Computed values

Task: estimate the GGA-PBEsol result for interstitial He at the 1/2⟨111⟩ 71° mixed dislocation in Mo [Im-3m] (Burgers vector 1/2⟨111⟩, line along ⟨111⟩, glide plane (110), one defect per 8.1 Å of line).
Answer: distance from He to its nearest atom (in the bulk) 1.9 Å and Löwdin charge of He (in the bulk) 0.23 e